DFT results

Crystal	Symmetry	Functional	Opposite-spin valence band edge below the VBM [eV]	Fully spin-polarised energy range at the bottom of the conduction band [eV]
triclinic C14H38N8NiO12	P-1, triclinic	r²SCAN+rVV10	1.04	0.01